Calculated properties

Crystal & Space group & Functional & Remark & Result & experiment \\
\hline
ScB$_5$N$_6$ & P3m1, no. 156 & r²SCAN+D3(BJ) & doubtful & D(E) averaged from about 0.4 eV below to about 0.4 eV above E$_F$ 0.098 states/eV per atom & - \\
cubic germanium telluride & - & DFT (PBEsol) & - & cell length a 5.902 angstrom; mass density 6.470 g/cm3; mean nearest-neighbor separation 2.951 angstrom & a = 6.02 Å (cubic), density = 6.16 g/cm³ (cubic, 298 K) \\